First-principles data

Sn$_3$S$_2$Se$_4$, neutral tin antisite on the selenium site (site 2 of 2) in a sheet, 27-atom cell / HSE06 / calculated widest gap near the Fermi level: 1.064 eV / calculated gap between filled and empty levels: 1.064 eV